When SiFCH₃(ads) → SiCH₃(ads) + F(ads) on NiSi(111) with mixed Ni/Si termination is calculated with rev-vdW-DF2 (remark: not checked against measurements), the surface reaction energy ΔE, each adsorbate in its own cell is -0.84 eV. We ran r2SCAN on r2SCAN+rVV10 geometries on the reaction Si-O + HF → Si-F + H-O of one molecule with one Si-O bond in Al<sub>2</sub>SiO<sub>5</sub> in the amorphous state (single site picked for low TS energy, d(Si–O) = 1.58 Å, attacked Si coordination 4 O, leaving O coordination 1 Si + 1 Al, ∠Si–O–Al = 142°) (remark: the same calculation in r2SCAN+rVV10 missed its lab check on reaction energies; a learned potential made the glass; other bonds change too; the search is unsure in glasses with a metal; the attacked bond doesn't fully break) and found that its ΔE<sub>rxn</sub> (vs. free molecule + empty glass, negative = favourable) is -0.36 eV.